4H-CSi, complex formed by a substitutional oxygen impurity at the carbon site and a substitutional titanium impurity at the silicon site
functional: DFT-r2SCAN
energy of the lowest-lying structure found with net charge +2 and pair distance 3.61 Å, referenced to the closest pair: 0.87 eV

wurtzite GaN [P63mc], Be on Ga's site next to Cd on Ga's site
functional: DFT-r2SCAN
energy of the lowest-lying structure found with net charge -2 and pair distance 4.5 Å, referenced to the closest pair: -0.08 eV

monoclinic HfO<sub>2</sub>, complex formed by a substitutional tin impurity at the hafnium site and a missing oxygen atom
functional: DFT-r2SCAN
energy of the lowest-lying structure found with net charge +2 and pair distance 4.87 Å, referenced to the closest pair: 0.39 eV
energy of the lowest-lying structure found with net charge +2 and pair distance 4.98 Å, referenced to the closest pair: 0.39 eV

monoclinic ZrO2 [P21/c], Al on Zr's site next to Ge on Zr's site
functional: DFT-r2SCAN
energy of the lowest-lying structure found with net charge -1 and pair distance 4.56 Å, referenced to the closest pair: 0.16 eV

diamond cubic Si [Fd-3m], complex formed by bismuth on a lattice site and zinc on a lattice site
functional: DFT-r2SCAN
energy of the lowest-lying structure found with net charge -1 and pair distance 3.85 Å, referenced to the closest pair: 0.63 eV
energy of the lowest-lying structure found with net charge -1 and pair distance 4.52 Å, referenced to the closest pair: 0.69 eV
energy of the lowest-lying structure found with net charge -1 and pair distance 5.45 Å, referenced to the closest pair: 0.80 eV

ZB AsGa, complex formed by a substitutional indium impurity at the gallium site and a substitutional magnesium impurity at the gallium site
functional: DFT-r2SCAN
energy of the lowest-lying structure found with net charge -1 and pair distance 5.67 Å, referenced to the closest pair: -0.01 eV

β-Ga2O3 [C2/m], Cl on O's site next to Ge on Ga's site
functional: DFT-r2SCAN
energy of the lowest-lying structure found with net charge +2 and pair distance 3.53 Å, referenced to the closest pair: -0.32 eV
energy of the lowest-lying structure found with net charge +2 and pair distance 3.65 Å, referenced to the closest pair: -0.34 eV
energy of the lowest-lying structure found with net charge +2 and pair distance 4.4 Å, referenced to the closest pair: -0.42 eV

diamond-cubic Ge, complex formed by arsenic on a lattice site and bismuth on a lattice site
functional: DFT-r2SCAN
energy of the lowest-lying structure found with net charge +2 and pair distance 4.01 Å, referenced to the closest pair: -0.10 eV
energy of the lowest-lying structure found with net charge +2 and pair distance 4.71 Å, referenced to the closest pair: -0.12 eV
energy of the lowest-lying structure found with net charge +2 and pair distance 5.68 Å, referenced to the closest pair: -0.16 eV

wurtzite OZn [P6<sub>3</sub>mc], complex formed by a substitutional gallium impurity at the zinc site and a missing zinc atom
functional: DFT-r2SCAN
energy of the lowest-lying structure found with net charge -1 and pair distance 4.56 Å, referenced to the closest pair: 0.31 eV